First-principles data

freestanding Hf₀.₅Zr₀.₅O₂ membrane with (001) faces and 6 cation layers, derived from the monoclinic P21/c polymorph, layer-ordered Hf/Zr, (2×1) surface cell, no adsorbates, 2 Sc on Hf sites with 1 O vacancy per 53 Å² cell, dopants in the first cation layer on the face with the lower pre-doping vacuum level by r2SCAN+rVV10 (remark: this method missed its lab check) => segregation energy from the film center, negative if favorable -0.805 eV per Sc